First-principles data

DFT-r2SCAN predicts that CaPt₂AlSn in P4/nmm has a ħω_p of 4.42 eV, an rms Fermi velocity ⟨v_F²⟩^(1/2) of 5.16 ×10⁵ m/s, a ρλ of 14.3 ×10⁻¹⁶ Ω m², a minimum plasma frequency of 3.26 eV, a largest principal plasma frequency of 4.90 eV and a resistivity–mean free path product along the best axis of 11.2 ×10⁻¹⁶ Ω m².
DFT-r2SCAN gives TaMoNi₆ in Pmm2 an orbital-resolved DOS at E_F for Ta 5d (eV⁻¹ per Ta atom) of 0.37, an orbital-resolved DOS at E_F for Mo 4d (eV⁻¹ per Mo atom) of 1.17 and an orbital-resolved DOS at E_F for Ni 3d (eV⁻¹ per Ni atom) of 0.51.
DFT-r2SCAN gives SrAg₂SiSe₂S₂ in C2 a Pugh's ductility index (B/G) of 2.56, a longitudinal speed of sound of 3.69 km s⁻¹, a shear sound velocity of 1.87 km s⁻¹, a Debye velocity of 2.10 km s⁻¹, a Debye characteristic temperature of 218 K and a theoretical minimum κ_L of 0.50 W/m·K.
DFT-HSE06 gives SmTbCF₂ in P3m1 (remark: 4f levels left out) a calculated E_gap of 1.77 eV.